Calculated properties

We ran PBE0-D3(BJ)//ωB97X-D3(BJ) on gaseous OsI3⁺ (triplet, cation of: osmium triiodide) and found that its electronic energy of the quintet relative to the triplet is 0.18 eV.
When gaseous Ru(iPrCp)⁻ (triplet, anion of: (isopropylcyclopentadienyl)ruthenium) is calculated with ωB97M-V//ωB97X-D3(BJ) (remark: a ground state's spin is unsure), the electronic energy of the quintet relative to the triplet is -0.07 eV.
We ran B2GP-PLYP-D3(BJ)//ωB97X-D3(BJ) on gaseous RuCl2(OH)⁺ (triplet, cation of: dichloro(hydroxo)ruthenium) and found that its electronic energy of the quintet relative to the triplet is 0.35 eV.
When gaseous Mo(MeCp)⁺ (triplet, cation of: (methylcyclopentadienyl)molybdenum) is calculated with B2GP-PLYP-D3(BJ)//ωB97X-D3(BJ), the electronic energy of the quintet relative to the triplet is 0.34 eV.
When gaseous MoF2(OH)⁻ (triplet, anion of: difluoro(hydroxo)molybdenum) is calculated with r2SCAN-D4//ωB97X-D3(BJ) (remark: a ground state's spin is unsure), the electronic energy of the quintet relative to the triplet is -0.03 eV.
We ran PBE0-D3(BJ)//ωB97X-D3(BJ) on gaseous FeH(CO)2⁺ (triplet, cation of: dicarbonylhydridoiron) (remark: a ground state's spin is unsure; a structure keeps a stray imaginary mode) and found that its electronic energy of the quintet relative to the triplet is 0.18 eV.
We ran ωB97M-V//ωB97X-D3(BJ) on gaseous OsS2 (name: osmium disulfide) and found that its electronic energy of the quintet relative to the triplet is 0.56 eV.
We ran ωB97M-V//ωB97X-D3(BJ) on gaseous RuEt⁻ (triplet, anion of: ethylruthenium) (remark: spin-contaminated) and found that its electronic energy of the quintet relative to the triplet is 0.42 eV.
When gaseous MoCpBr2⁻ (triplet, anion of: dibromo(cyclopentadienyl)molybdenum) is calculated with ωB97M-V//ωB97X-D3(BJ), the electronic energy of the quintet relative to the triplet is 0.24 eV.
We ran ωB97M-V//ωB97X-D3(BJ) on gaseous Ti(C5Me5)⁻ (triplet, anion of: (pentamethylcyclopentadienyl)titanium) (remark: a ground state's spin is unsure) and found that its electronic energy of the quintet relative to the triplet is 0.52 eV.
When gaseous Re(O)H (name: hydridooxorhenium) is calculated with B2GP-PLYP-D3(BJ)//ωB97X-D3(BJ) (remark: a ground state's spin is unsure), the electronic energy of the quintet relative to the triplet is 0.13 eV.